Crystal  Case  Method  Remark  Result
amorphous In-Ga-Zn oxide (In:Ga:Zn = 1:3:2)  O atom (of a hydroxyl; neighbours Ga at 1.92 Å (which has 5 O), In at 2.18 Å (5 O); H at 0.980 Å; 0.98 Å from the defect) at interstitial H (charge +1; as a hydroxyl; nearest metals Ga at 2.5 Å, In at 2.6 Å, Zn at 2.7 Å, Ga at 2.9 Å and Ga at 3.3 Å)  DFT-r2SCAN  such values missed their lab check; a learned potential made the glass  ¹⁷O QCC (C_Q) 6.71 MHz; quadrupolar asymmetry parameter η_Q 0.79
amorphous indium zinc oxide with an atomic In:Zn ratio of 1:2  O atom (bonded to 1 In and 3 Zn; 2.74 Å from the defect) at an O vacancy holding two H (charge +2; as one H on metal and a hydroxyl; the missing O was bonded to 2 In and 2 Zn; nearest metals Zn at 1.9 Å, In at 2.0 Å, In at 2.3 Å, Zn at 3.0 Å and Zn at 3.5 Å)  HSE06 on r²SCAN geometries  such values missed their lab check; a learned potential made the glass  ¹⁷O QCC (C_Q) -2.65 MHz
amorphous oxide with a metal composition of In:Ga:Zn = 1:1:4  O atom (bonded to 2 In and 2 Zn at 2.08 to 2.18 Å), defect-free quenched configuration #2  r²SCAN with semicore states  such values missed their lab check; a learned potential made the glass; the sign means little, as η is near 1  ¹⁷O QCC (C_Q) 2.10 MHz
amorphous oxide with a metal composition of In:Ga:Zn = 2:1:1  O atom (bonded to 3 In; 2.52 Å from the defect) at interstitial H (charge -1; as H on metal; nearest metals In at 1.9 Å, In at 1.9 Å, In at 2.9 Å, Zn at 3.3 Å and Ga at 3.4 Å)  LAK on r²SCAN geometries  such values missed their lab check; a learned potential made the glass; usually not the lowest form at this charge  ¹⁷O QCC (C_Q) 5.42 MHz
InGaZnO4 (amorphous)  O atom (bonded to 1 In and 2 Ga; 3.87 Å from the defect) at an O vacancy (charge +2; the missing O was bonded to 3 In and 1 Zn; nearest metals Zn at 1.7 Å, In at 2.2 Å, In at 2.3 Å, Ga at 3.1 Å and Ga at 3.3 Å)  HSE06 on r²SCAN geometries  such values missed their lab check; a learned potential made the glass; includes a lasting rearrangement of the glass  ¹⁷O QCC (C_Q) 4.13 MHz
amorphous indium zinc oxide with an atomic In:Zn ratio of 5:1  O atom (bonded to 3 In and 1 Zn; 2.79 Å from the defect) at an O vacancy holding two H (charge 0; as two H on metals; the missing O was bonded to 3 In; nearest metals In at 2.0 Å, In at 2.1 Å, In at 2.3 Å, In at 2.8 Å and In at 3.3 Å)  DFT-r2SCAN  such values missed their lab check; a learned potential made the glass; the sign means little, as η is near 1  ¹⁷O QCC (C_Q) -1.79 MHz; quadrupolar asymmetry parameter η_Q 0.98
In2O3 (amorphous)  O atom (bonded to 4 In; 2.98 Å from the defect) (the lower in coupling of 2 such) at an O vacancy holding one H (charge +1; as H on metal; the missing O was bonded to 3 In; nearest metals In at 2.3 Å, In at 2.7 Å, In at 2.8 Å, In at 2.8 Å and In at 3.6 Å)  DFT-r2SCAN  such values missed their lab check; a learned potential made the glass  ¹⁷O QCC (C_Q) 2.32 MHz; quadrupolar asymmetry parameter η_Q 0.50
amorphous oxide with a metal composition of In:Ga:Zn = 1:1:2  O atom (bonded to 1 In and 3 Zn; to 1 In and 2 Zn without the defect; 2.76 Å from the defect) at interstitial H (charge -1; as a hydroxyl; nearest metals Zn at 2.4 Å, Zn at 2.4 Å, Zn at 2.5 Å, Ga at 2.8 Å and In at 3.0 Å)  LAK on r²SCAN geometries  such values missed their lab check; a learned potential made the glass; it may ionize in a larger cell; metals trap two of the electrons, and in HSE06 such forms are almost never as stable as charge +1  ¹⁷O QCC (C_Q) 3.77 MHz
amorphous gallium zinc oxide with an atomic Ga:Zn ratio of 1:5  O atom (bonded to 4 Zn at 1.92 to 2.03 Å), defect-free quenched configuration #1  r²SCAN with semicore states  such values missed their lab check; a learned potential made the glass  ¹⁷O QCC (C_Q) 1.54 MHz
amorphous indium gallium oxide with an atomic In:Ga ratio of 3:1  O atom (bonded to 2 In and 1 Ga at 1.85 to 2.12 Å), defect-free quenched configuration #2  LAK on r²SCAN geometries  such values missed their lab check; a learned potential made the glass  ¹⁷O QCC (C_Q) 4.10 MHz
amorphous Ga2O3  O atom (bonded to 3 Ga; 3.40 Å from the defect) at an O vacancy holding one H (charge +1; as H on metal; the missing O was bonded to 3 Ga; nearest metals Ga at 1.9 Å, Ga at 2.2 Å, Ga at 2.3 Å, Ga at 3.3 Å and Ga at 3.7 Å)  DFT-r2SCAN  such values missed their lab check; a learned potential made the glass  ¹⁷O QCC (C_Q) 4.85 MHz; quadrupolar asymmetry parameter η_Q 0.42
amorphous oxide with a metal composition of In:Ga:Zn = 3:2:1  O atom (bonded to 2 In, 1 Ga and 1 Zn; 3.96 Å from the defect) at interstitial H (charge -1; as H on metal; nearest metals In at 1.9 Å, In at 1.9 Å, Zn at 2.7 Å, In at 3.2 Å and In at 3.3 Å)  LAK on r²SCAN geometries  such values missed their lab check; a learned potential made the glass; usually not the lowest form at this charge; the sign means little, as η is near 1  ¹⁷O QCC (C_Q) 2.06 MHz
amorphous indium gallium oxide with an atomic In:Ga ratio of 1:1  O atom (bonded to 2 In and 1 Ga; 2.93 Å from the defect) at interstitial H (charge -1; as a hydroxyl; nearest metals Ga at 2.3 Å, In at 2.5 Å, In at 2.7 Å, In at 2.7 Å and In at 2.9 Å)  DFT-r2SCAN  such values missed their lab check; a learned potential made the glass; metals trap two of the electrons, and in HSE06 such forms are almost never as stable as charge +1  ¹⁷O QCC (C_Q) 5.74 MHz; quadrupolar asymmetry parameter η_Q 0.27
amorphous oxide with a metal composition of In:Ga:Zn = 2:3:1  O atom (bonded to 3 Ga; 3.66 Å from the defect) at interstitial H (charge -1; as H on metal; nearest metals In at 1.8 Å, Ga at 1.8 Å, Zn at 2.8 Å, Ga at 3.0 Å and In at 3.1 Å)  LAK on r²SCAN geometries  such values missed their lab check; a learned potential made the glass; usually not the lowest form at this charge  ¹⁷O QCC (C_Q) 4.76 MHz
amorphous oxide with a metal composition of In:Ga:Zn = 5:1:3  O atom (bonded to 3 In and 1 Zn; 2.69 Å from the defect) at an O vacancy (charge 0; the missing O was bonded to 2 In, 1 Ga and 1 Zn; nearest metals Ga at 1.8 Å, In at 2.1 Å, In at 2.1 Å, Zn at 2.5 Å and Ga at 3.5 Å)  DFT-r2SCAN  such values missed their lab check; a learned potential made the glass  ¹⁷O QCC (C_Q) -3.38 MHz; quadrupolar asymmetry parameter η_Q 0.60
amorphous oxide with a metal composition of In:Ga:Zn = 10:1:1  O atom (bonded to 4 In at 2.11 to 2.32 Å), defect-free quenched configuration #2  DFT-r2SCAN  such values missed their lab check; a learned potential made the glass; the sign means little, as η is near 1  ¹⁷O QCC (C_Q) 2.36 MHz; quadrupolar asymmetry parameter η_Q 0.94
amorphous gallium zinc oxide with an atomic Ga:Zn ratio of 2:1  O atom (bonded to 2 Ga and 1 Zn; 2.81 Å from the defect) at an O vacancy holding one H (charge -1; as H on metal; the missing O was bonded to 3 Ga; nearest metals Ga at 1.8 Å, Ga at 2.4 Å, Ga at 2.5 Å, Ga at 2.6 Å and Zn at 3.0 Å)  HSE06 on r²SCAN geometries  such values missed their lab check; a learned potential made the glass; metals trap two of the electrons, and in HSE06 such forms are almost never as stable as charge +1  ¹⁷O QCC (C_Q) 5.67 MHz
amorphous oxide with a metal composition of In:Ga:Zn = 4:2:3  O atom (bonded to 4 In; 3.14 Å from the defect) at an O vacancy (charge 0; the missing O was bonded to 1 In, 1 Ga and 1 Zn; nearest metals In at 1.4 Å, Zn at 1.9 Å, Zn at 2.7 Å, Ga at 3.1 Å and In at 3.4 Å)  LAK on r²SCAN geometries  such values missed their lab check; a learned potential made the glass  ¹⁷O QCC (C_Q) 1.53 MHz
amorphous In-Ga oxide (In:Ga = 1:2)  O atom (bonded to 1 In and 2 Ga; 3.06 Å from the defect) at interstitial H (charge -1; as a hydroxyl; nearest metals Ga at 2.3 Å, Ga at 2.5 Å, In at 2.7 Å, Ga at 2.9 Å and In at 3.1 Å)  DFT-r2SCAN  such values missed their lab check; a learned potential made the glass; metals trap two of the electrons, and in HSE06 such forms are almost never as stable as charge +1  ¹⁷O QCC (C_Q) 5.05 MHz; quadrupolar asymmetry parameter η_Q 0.71
amorphous indium gallium oxide with an atomic In:Ga ratio of 1:5  O atom (bonded to 3 Ga; 3.00 Å from the defect) at an O vacancy holding one H (charge +1; as H on metal; the missing O was bonded to 1 In and 2 Ga; nearest metals Ga at 1.8 Å, In at 2.2 Å, Ga at 2.3 Å, Ga at 3.4 Å and Ga at 3.7 Å)  DFT-r2SCAN  such values missed their lab check; a learned potential made the glass  ¹⁷O QCC (C_Q) 5.21 MHz; quadrupolar asymmetry parameter η_Q 0.43
amorphous indium zinc oxide with an atomic In:Zn ratio of 1:5  O atom (bonded to 4 Zn at 1.93 to 2.01 Å), defect-free quenched configuration #1  r²SCAN with semicore states  such values missed their lab check; a learned potential made the glass  ¹⁷O QCC (C_Q) -1.58 MHz
amorphous In-Ga-Zn oxide (In:Ga:Zn = 3:1:2)  O atom (bonded to 1 In, 1 Ga and 2 Zn at 1.83 to 2.27 Å), defect-free, quenched sample 7  LAK on r²SCAN geometries  such values missed their lab check; a learned potential made the glass  ¹⁷O QCC (C_Q) -2.61 MHz
amorphous indium zinc oxide with an atomic In:Zn ratio of 2:1  O atom (bonded to 1 In and 3 Zn; 3.72 Å from the defect) at interstitial H (charge +1; as a hydroxyl; nearest metals Zn at 2.3 Å, In at 2.6 Å, In at 2.6 Å, Zn at 2.6 Å and In at 2.9 Å)  LAK on r²SCAN geometries  such values missed their lab check; a learned potential made the glass  ¹⁷O QCC (C_Q) 1.82 MHz
amorphous oxide with a metal composition of In:Ga:Zn = 2:1:2  O atom (bonded to 2 In and 2 Zn at 1.92 to 2.20 Å), defect-free quenched configuration #1  HSE06 on r²SCAN geometries  such values missed their lab check; a learned potential made the glass  ¹⁷O QCC (C_Q) 3.65 MHz
amorphous oxide with a metal composition of In:Ga:Zn = 2:2:1  O atom (bonded to 3 In; to 3 In and 1 Zn without the defect; 3.31 Å from the defect) at interstitial H (charge -1; as a hydroxyl; nearest metals Zn at 2.5 Å, In at 2.7 Å, Zn at 2.7 Å, In at 3.0 Å and Ga at 3.1 Å)  LAK on r²SCAN geometries  such values missed their lab check; a learned potential made the glass; metals trap two of the electrons, and in HSE06 such forms are almost never as stable as charge +1  ¹⁷O QCC (C_Q) 4.48 MHz
amorphous oxide with a metal composition of In:Ga:Zn = 5:1:6  O atom (of a hydroxyl; neighbours Zn at 1.98 Å (which has 3 O), In at 2.21 Å (6 O), In at 2.23 Å (6 O); H at 1.015 Å; 1.01 Å from the defect) at an O vacancy holding two H (charge +2; as one H on metal and a hydroxyl; the missing O was bonded to 1 In, 1 Ga and 1 Zn; nearest metals Zn at 1.7 Å, Ga at 2.0 Å, In at 2.8 Å, Zn at 3.3 Å and Zn at 3.3 Å)  DFT-r2SCAN  such values missed their lab check; a learned potential made the glass  ¹⁷O QCC (C_Q) -3.77 MHz; quadrupolar asymmetry parameter η_Q 0.46
amorphous gallium zinc oxide with an atomic Ga:Zn ratio of 5:1  O atom (bonded to 3 Ga; 3.85 Å from the defect) at interstitial H (charge +1; as a hydroxyl; nearest metals Zn at 2.4 Å, Ga at 2.6 Å, Ga at 2.6 Å, Zn at 2.8 Å and Zn at 2.8 Å)  HSE06 on r²SCAN geometries  such values missed their lab check; a learned potential made the glass  ¹⁷O QCC (C_Q) 5.32 MHz
amorphous In-Zn oxide (In:Zn = 1:3)  O atom (bonded to 2 In and 2 Zn at 1.90 to 2.22 Å), defect-free, quenched sample 1  r²SCAN with semicore states  such values missed their lab check; a learned potential made the glass  ¹⁷O QCC (C_Q) 1.22 MHz
amorphous gallium zinc oxide with an atomic Ga:Zn ratio of 1:1  O atom (bonded to 1 Ga and 3 Zn; 2.62 Å from the defect) at interstitial H (charge +1; as a hydroxyl; nearest metals Ga at 2.2 Å, Zn at 2.4 Å, Zn at 2.5 Å, Zn at 2.6 Å and Ga at 2.7 Å)  LAK on r²SCAN geometries  such values missed their lab check; a learned potential made the glass; the sign means little, as η is near 1  ¹⁷O QCC (C_Q) -3.65 MHz
amorphous oxide with a metal composition of In:Ga:Zn = 1:2:1  O atom (bonded to 1 In, 1 Ga and 1 Zn; 2.85 Å from the defect) at interstitial H (charge +1; as a hydroxyl; nearest metals Zn at 2.3 Å, Ga at 2.5 Å, In at 2.7 Å, Zn at 2.8 Å and Ga at 3.0 Å)  HSE06 on r²SCAN geometries  such values missed their lab check; a learned potential made the glass; includes a lasting rearrangement of the glass  ¹⁷O QCC (C_Q) 5.75 MHz